gas-phase protolysis Pt(MeCp)(CH3)3 + (CH3)2NNH2 → Pt(CH3N(CH3)NH)(MeCp)(CH3)2 + CH4 | ωB97X-D3(BJ) | Pt-N distance (new bond in the first product) 2.02 Å | Pt-N Mayer bond order (new bond in the first product) 0.76 | Hirshfeld charge on the Pt in the first product 0.53 e | H-C distance (new bond in the second product) 1.10 Å | H-C Mayer bond order (new bond in the second product) 1.00